Computed values

| compound | symmetry | functional | remark | piezoelectric stress coefficient (e14) [C/m²] | piezoelectric stress coefficient (e16) [C/m²] | piezoelectric stress coefficient (e21) [C/m²] | piezoelectric stress coefficient (e22) [C/m²] | piezoelectric stress coefficient (e23) [C/m²] | piezoelectric stress coefficient (e25) [C/m²] |
|---|---|---|---|---|---|---|---|---|---|
| AlPO4 | #4 | DFT (r2SCAN) | signs depend on the cell's orientation | -0.10 | -0.04 | -0.08 | 0.13 | -0.09 | 0.06 |